Simulation summary

Crystal; Case; Method; Remark; ΔBE(Si 2p) vs. the interior average of defect-free 4H-SiC [eV]; Si 2p ΔBE (initial-state part, ref. mean BE inside 4H-SiC without the defect) [eV]; Final-state contribution to the Si 2p core-level shift relative to the mean line inside defect-free 4H-SiC [eV]
SiO₂ on the basal planes of 4H-SiC; "Si atom (bonded to 3 C at 1.87 to 1.90 Å and 1 S at 2.27 Å; bonded to the added S; 0.8 Å into the 4H-SiC from the interface at the Si face (0001) of 4H-SiC) at a Si dangling bond (backed by three C) with added SH (charge 0; 0.8 Å into the amorphous SiO2 from the interface at the Si face (0001) of 4H-SiC) in a stack"; PBEsol ΔSCF on HSE06 geometries; "atoms' shifts narrowly missed their lab check; one small model of the interface; the frozen core made Si's shifts 12% too large in test molecules"; 0.65; 0.61; 0.04